[LAK] C₂HfSiTa₂ (P3̄m1, #164): electronic DOS in a window of about ±0.2 eV centered on the Fermi energy = 0.544 states/eV per atom
[LDA] ordered Sn₀.₈₇₅Ge₀.₁₂₅ (P4̄3m, #215), +1.5% biaxial strain in the (110) plane: theoretical band gap = 0.00 eV
[PBEsol] Al₂Ga₃InSb₆ (P31m, #157), +2.4% biaxial strain in the (0001) plane, other dimensions held: mean distance to the closest neighbouring atom = 2.705 Å, smallest first-neighbour distance of antimony = 2.683 Å, longest Sb–X distance (X = first-shell neighbor) = 2.844 Å
[vdW-DF-cx] Ag₆Mg (I4/mmm, #139), -1% uniaxial strain along [100]: cell volume per atom = 17.2 Å^3/atom
[PBE] PrCo8As5 (Pmmn): cell volume per atom = 13.9 Å^3/atom
[r²SCAN] SrZrCu4Si4 (P4mm), on the lattice of SrZrPd4Si4: electronic DOS in a window of about ±0.2 eV centered on the Fermi energy = 0.276 states/eV per atom
[PBE] AlGaO₃ (P2₁, #4), -0.75% uniaxial strain along [100]: electron band mass = 0.41 m0
[rev-vdW-DF2] GeMgO₂ (Pnma, #62): enthalpy of formation = -2.09 eV/atom
[LDA] K3FeF6 (Fm-3m): largest single-site spin moment (m_max) = 4.279 μ_B
[PBEsol] ordered Ni₂Ge₀.₅Si₀.₅ (P6̄, #174), on the lattice of Pd4GeSi: mean distance to the closest neighbouring atom = 2.404 Å, average Ni-site bond length (first coordination sphere) = 2.652 Å
[r²SCAN] C₅Hf₂Mo₂Nb₂ (Cm, #8), -0.8% biaxial strain in the (001) plane: electronic DOS in a window of about ±0.4 eV centered on the Fermi energy = 0.333 states/eV per atom, E(ε) − E(0) = 2.484 meV atom⁻¹, average in-plane stress (σ_xx + σ_yy)/2 (tensile > 0) = -3.983 GPa
[PBEsol] ordered In₀.₅Ga₀.₅S, isolated sheet (remark: doubtful): ionisation energy = 6.19 eV